fluorinated α-Al2O3(0001), with 10.2 F per nm², ligand transfer F* + BCl3 → Cl* + BFCl2, which hands Cl to a top Al atom (originally bonded to 2 O and 2 F), 1.37 nm² cell by r²SCAN+rVV10 (remark: the starting site has a lower form) → length of the new Cl-Al bond in the product 2.06 Å